crystal & space group & method & remark & E$_{f}$ [eV/atom] \\
\hline
Ir4P4TeSe3 & R3 & r2SCAN & - & -0.68 \\
monoclinic Al$_{4}$N$_{3}$P & Pm, #6 & PBEsol+D3(BJ) & doubtful: it includes the strain energy of another functional's geometry & -1.04 \\
YCu3As2 & P-3m1 & r2SCAN & - & -0.57 \\
MgGa2TeSe3 & P1 & PBEsol & - & -0.67 \\
Cs2SbO3F & I4mm & r2SCAN+D3(BJ) & doubtful: it includes the strain energy of another functional's geometry & -1.98 \\
rhombohedral Al$_{2}$In$_{3}$PSb$_{4}$ & R3m, #160 & r2SCAN+SOC & - & -0.26 \\
tetragonal InSbO$_{4}$ (indium antimonate) & I$\bar{4}$, #82 & r2SCAN & doubtful: it relaxed to a cell whose proportions differ from the given one's by over 8% & -1.35 \\
tetragonal GaYO$_{2}$S & P4mm, #99 & PBEsol & - & -2.38 \\
orthorhombic MoW$_{3}$Se$_{4}$Te$_{4}$ & Pmm2, #25 & r2SCAN & doubtful: it includes the strain energy of another functional's geometry & -0.38 \\
VNb5N6 & R32 & HSE06 & doubtful: it includes the strain energy of another functional's geometry & -1.26 \\
tetragonal sodium barium zirconium oxide (NaBaZr$_{2}$O$_{6}$) & P4/mmm, #123 & LDA & - & -3.20 \\
V4CrMn & P4/mmm & HSE06 & - & 0.24 \\
cubic intermetallic CaZnAl & F$\bar{4}$3m, #216 & r2SCAN & - & -0.11 \\
CuHg2GaTe2SeS & P1 & PBEsol & - & -0.25 \\
tetragonal hafnium iridium boride (HfIr$_{2}$B$_{2}$) & I4/mmm, #139 & HSE06 & - & -0.80 \\
tetragonal BiCaO$_{2}$I & I4mm, #107 & r2SCAN & - & -2.05 \\
rhombohedral intermetallic BaAuZn$_{2}$ & R3m, #160 & r2SCAN+SOC & - & -0.45 \\
tetragonal intermetallic Au$_{2}$AgZn & P4/mmm, #123 & MACE-MPA-0 (machine-learned potential) & - & -0.14 \\
MoCo2B4 & Immm & PBEsol & - & -0.48 \\
rhombohedral In$_{5}$N$_{2}$P$_{2}$As & R3m, #160 & vdW-DF3-opt1 & - & 0.02 \\
tetragonal indium aluminum nitride (In$_{4}$AlN$_{5}$) & I$\bar{4}$m2, #119 & PBEsol & - & -0.24 \\
Hg3Ga3SbAs2Te3 & Cm & MACE-MPA-0 (machine-learned potential) & - & -0.17 \\
tetragonal intermetallic SrMg$_{6}$Ga$_{2}$ & P4/mmm, #123 & PBEsol+D3(BJ) & - & -0.20 \\
Ag2AuZn3 & R-3m & HSE06 & doubtful: it includes the strain energy of another functional's geometry & -0.11 \\